Task: estimate the r2SCAN+U+rVV10 result for MnCl2·H2O (Pnma).
Answer: electrons per atom (filled shells, Mn 3d) 5.2, band centre from the valence band top (filled shells, Mn 3d) -2.56 eV, electrons per atom (filled shells, O 2p) 5.1, band centre from the valence band top (filled shells, O 2p) -4.95 eV, electrons per atom (filled shells, H 1s) 0.3 and band centre from the valence band top (filled shells, H 1s) -7.87 eV

Task: estimate the r2SCAN+U result for KMnHP3O10 (P-1).
Answer: mean Bader charge (K) 0.92 e, mean Bader charge (Mn) 1.98 e, mean Bader charge (H) 0.68 e, mean Bader charge (P) 3.89 e and mean Bader charge (O) -1.52 e